| crystal | symmetry | case | theory | remark | result |
|---|---|---|---|---|---|
| the reaction 2 Ni(EtCp)2(g) + SiCl4(g) + 4 H2(g) → Ni2Si(s) + 4 EtCpH(g) + 4 HCl(g) | - | EtCpH: 1-ethylcyclopentadiene | optB88-vdW//rev-vdW-DF2 | this method missed its lab check, putting depositions too far uphill | ZPE-uncorrected reaction energy (electronic energies only) -0.11 eV; reaction free energy at 200 °C with each gas at 1 bar -0.89 eV; reaction free energy at 300 °C with each gas at 1 bar -1.11 eV; reaction free energy at 400 °C with each gas at 1 bar -1.32 eV |
| gas-phase dissociative ionization e⁻ + AlF3(NCMe) → AlF3⁺ + MeCN + 2 e⁻ | - | NCMe: acetonitrile | r²SCAN-D4//ωB97X-D3(BJ) | not checked against measurements | thermochemical threshold at 0 K 15.16 eV |
| amorphous In-Zn oxide (In:Zn = 1:2) | - | O atom (bonded to 3 In and 1 Zn; to 2 In and 2 Zn without the defect; 3.70 Å from the defect) at interstitial H (charge -1; as a hydroxyl; nearest metals Zn at 2.5 Å, Zn at 2.5 Å, Zn at 2.7 Å, In at 2.9 Å and Zn at 3.1 Å) | r²SCAN | such values missed their lab check; a learned potential made the glass; it may ionize in a larger cell; metals trap two of the electrons, and in HSE06 such forms are almost never as stable as charge +1; includes a lasting rearrangement of the glass | ¹⁷O NMR quadrupolar coupling parameter C_Q 5.84 MHz; quadrupolar asymmetry 0.19 |
| S substituting for W at the (112)[1-10] symmetric tilt grain boundary in C11b WSi2 | - | substituting on the most open W site, one solute atom per 0.82 nm² | r²SCAN | not checked against measurements; the solute relaxes over 1 Å off that site | E_seg vs. substitutional solute in bulk WSi2 (E_seg < 0: segregation favored) -2.10 eV |
| amorphous indium-zinc oxide (1:3 In:Zn) | - | O atom (bonded to 1 In and 3 Zn; 3.19 Å from the defect) at an O vacancy holding one H (charge +1; as H on metal; the missing O was bonded to 2 In and 2 Zn; nearest metals In at 2.1 Å, Zn at 2.2 Å, In at 2.5 Å, Zn at 2.7 Å and Zn at 2.7 Å) | r²SCAN | such values missed their lab check; a learned potential made the glass | ¹⁷O NMR quadrupolar coupling parameter C_Q -1.04 MHz; quadrupolar asymmetry 0.42 |
| an extra Cu atom in amorphous sp²-bonded BN | - | Fermi level at mid-gap | DD-PBE0 on r²SCAN geometries | not checked against measurements; the glass is a bond-switching model; the guest binds to a flaw of the glass in some cells | equilibrium charge state 1 e |
| am-Ga2O3 | - | O atom (bonded to 3 Ga; 3.06 Å from the defect) at an O vacancy (charge 0; the missing O was bonded to 3 Ga; nearest metals Ga at 1.1 Å, Ga at 1.7 Å, Ga at 2.6 Å, Ga at 3.1 Å and Ga at 3.5 Å) | r²SCAN | such values missed their lab check; a learned potential made the glass | ¹⁷O NMR quadrupolar coupling parameter C_Q 5.75 MHz; quadrupolar asymmetry 0.24 |
| monoclinic HfO2 | P2_1/c | Si_Hf–W_Hf complex, defect charge +2, C1 point symmetry | r²SCAN | - | average distance between the defect Si atom and 3 neighboring O atoms 1.661 Å; total spin magnetic moment 0 μB |
| melt-quenched amorphous InGaZnO4 (quench rate 3 K/ps) | - | In atom (bonded to 6 O; 2.78 Å from the defect) at an O vacancy (charge +2; the missing O was bonded to 2 In, 1 Ga and 1 Zn; nearest metals In at 2.0 Å, Zn at 2.1 Å, Ga at 2.3 Å, In at 2.8 Å and In at 2.8 Å) | LAK on r²SCAN geometries | such values missed their lab check, which had only other elements; a learned potential made the glass; includes a lasting rearrangement of the glass | ¹¹⁵In NQCC (C_Q) 323 MHz |
| rearranged form of amorphous SiO2 with F, after replacing 2.1 O per nm² by 2 F each | - | removal of one surface atom as SiF4(g), 1.45 nm² cell | RPBE//r²SCAN+rVV10 | not checked against measurements; an upper bound; one patch of a glass that a learned potential made | removal energy at the easiest site found, with any ligands taken from the surface 3.04 eV |
| the gas-phase reaction Se(iBu)Cl → SeCl + iBu | - | - | a collision-limit estimate on r²SCAN-D4//PBE0-D3(BJ) | not checked against measurements | upper bound on log10(k∞/s⁻¹) at 200 °C -7.6; upper bound on log10(k∞/s⁻¹) at 300 °C -3.0; upper bound on log10(k∞/s⁻¹) at 400 °C 0.3 |
| surface reaction CHCHCHCHCCHC(ads) + O(ads) → CCHCHCHCCHC(ads) + OH(ads) on Rh(111) | - | - | RPBE//rev-vdW-DF2 | - | barrier height from the separately adsorbed reactants 1.49 eV |
| intermetallic RuAl | Pm-3m | off-center O on the Al site | r²SCAN | not checked against measurements; it's magnetic in only some functionals | formation energy above that of the most favorable O site, at the Ru-rich extreme where the formation energy of a native defect falls to zero 1.76 eV; formation energy above that of the most favorable O site, at the Al-rich extreme where the formation energy of a native defect falls to zero 2.71 eV; formation energy relative to the most stable O site, at the midpoint of the chemical potential range 2.24 eV |
| one nickel atom on an unsupported, defect-free monolayer of InSe | - | TS for passing through the sheet | r²SCAN+rVV10 | - | sheet distortion energy (E_dist) 0.72 eV |
| amorphous indium gallium zinc oxide with an atomic ratio of In:Ga:Zn = 2:1:2 | - | Zn atom (bonded to 4 O; 3.49 Å from the defect) at an O vacancy holding one H (charge +1; as H on metal; the missing O was bonded to 2 In and 2 Zn; nearest metals Zn at 1.8 Å, Zn at 1.9 Å, In at 2.2 Å, In at 2.6 Å and Ga at 3.4 Å) | HSE06 on r²SCAN geometries | such values missed their lab check; a learned potential made the glass; the sign means little, as η is near 1 | QCC C_Q for Zn-67 -9.5 MHz |
| tantalum rhodium telluride (TaRhTe4) | Pmn2_1 | structure optimized with r2SCAN, axes chosen so that c > b > a | LAK + Boltzmann transport with a constant mean free path | the same calculation in r2SCAN missed its lab check; without dispersion, so weakly bound layers or chains may lie too far apart; its Fermi surface is small, so slight doping could change this greatly; so anisotropic that a polycrystal's value can lie far from the mean | 295 K Hall concentration (unsigned, from the mean Hall coefficient) 0.0463 ×10²² cm⁻³; ratio of Hall mobility to mean free path (in nm) at 295 K 6.09 cm²/(V s) |